Simulation summary

the O interstitial near the SiO2/4H-SiC(1-100) interface (a-SiO2, 0.1 Å from interface 2, bonding 1 C + 2 Si (charge +2) / 2 Si (charge -2)) was studied in HSE06 (remark: one site in one model; shallow levels aren't counted; its rebonding leaves an atom further out short of a bond; its depth differs with its charge), where its thermodynamically stable charge state with E_F at the 4H-SiC valence band maximum equals 2 e and its most stable charge state when E_F lies at the CBM of 4H-SiC equals -2 e.